DFT results

Calculations on a neutral Al vacancy in Sc2GaAlO6 [R3] (40-atom cell, from the pure elements) with SevenNet-l3i5 (machine-learned potential) yield a defect formation energy of 10.69 eV.
With PBE+D3(BJ), we obtain for a neutral W-on-Mo antisite in TaWMo2Se8 [P-6m2] (36-atom cell, from the pure elements) a defect formation energy of 0.35 eV.
With DFT (PBEsol), we obtain for a neutral Te antisite on the In site in InTe [Fm3̄m] (32-atom cell, Te-rich) a defect formation energy of 0.23 eV.
With DFT (PBE), we obtain for a neutral missing N atom in WN [P3m1] (under +1% of biaxial strain in the (0001) plane, 36-atom cell, W-rich) (remark: doubtful: it includes the strain energy of another functional's geometry) a defect formation energy of -0.72 eV.
With PET-OMat-S (machine-learned potential), we obtain for the neutral In self-interstitial in In₃Al₅P₈ [Cm] (32-atom cell, from the pure elements) a defect formation energy of 3.94 eV.
With r2SCAN meta-GGA, we obtain for a neutral Hg antisite on the Mg site (8-fold site) in Mg₅Hg₃ [P6₃/mcm] (32-atom cell, Mg-rich) a defect formation energy of 1.13 eV.
Calculations on a neutral Os-on-Mo antisite in A15 Mo3Os [Pm-3n] (32-atom cell, Mo-rich) with DFT (PBEsol) yield a defect formation energy of 0.34 eV.
Calculations on a neutral Si interstitial in SnSi5C4Ge2 [P1] (24-atom cell, from the pure elements) with DFT (PBEsol) yield a defect formation energy of 3.16 eV.